Calculations on Mn2Mo (I4/mmm) with OFR2 (remark: doubtful) yield a D(E) averaged from about 0.2 eV below to about 0.2 eV above E_F of 1.487 states/eV per atom, an average band velocity magnitude at E_F of 1.987 10⁵ m/s, a spin polarization near E_F of 63.77 % and a maximum atom-resolved spin moment of 1.784 μ_B.